the elementary step NbF* + H* → Nb* + HF* on NbSi₂(101̄2) with Si termination was studied in harmonic transition-state theory on r²SCAN+rVV10//rev-vdW-DF2 (remark: the same calculation in rev-vdW-DF2 missed its lab check on barriers; the surface itself rearranges; only an estimate, as no saddle converged), where its log10(k_rev/s⁻¹) at 300 °C, per site at unit coverages equals 12.7.